First-principles data

PBE run on ZrTaSiGe (Pmm2), at 4 GPa finished: average DOS within approximately ±0.2 eV of the Fermi level = 0.432 states/eV per atom
PBE run on Ta₃Nb₂VN₆ (P-6), uniaxial strain ε = +0.5% along [0001] finished: average DOS within approximately ±0.4 eV of the Fermi level = 0.172 states/eV per atom, ΔE vs. the undeformed cell = 0.471 meV atom⁻¹, uniaxial stress (+ tensile, − compressive) = 2.807 GPa
PBEsol run on Mg₂TiGeO₆ (R3), ε_biax = +1% in the (0001) plane finished: calculated minimum vertical band gap = 3.252 eV
GLLB-SC run on MgAl2O4 spinel (Fd-3m), -0.5% biaxial strain in the (001) plane finished: calculated minimum vertical band gap = 9.001 eV
PBEsol run on Mg2Zn3O5 (Imm2), +0.5% biaxial strain in the (001) plane finished: volume = 12 Å^3/atom
PBE run on W₂SiN (P4/mmm) finished: average DOS within approximately ±0.2 eV of the Fermi level = 0.784 states/eV per atom, ⟨v_F⟩ = 4.244 10⁵ m/s
r2SCAN run on Ti₄SSe₇ (Pm) finished: average DOS within approximately ±0.4 eV of the Fermi level = 0.255 states/eV per atom
LDA run on LiSi₂N₃ (Cmc2₁), under +2.25% shear between [100] and [001] finished: low-frequency dielectric constant = 9
MACE-MPA-0 (machine-learned potential) run on Ge7Sn (Cm) finished: volume = 25 Å^3/atom
Stillinger-Weber (force field) run on Cd₂SSe (P-4m2) finished: volume = 26 Å^3/atom
RPBE run on half-Heusler lanthanum platinum bismuthide (F-43m) (remark: without LO-TO splitting) finished: top zone-centre optical mode = 122 cm-1
WC run on ScIn₂GaN₄ (P3m1), +2.4% (0001) biaxial strain, out-of-plane dimension fixed finished: electron band mass = 0.12 m₀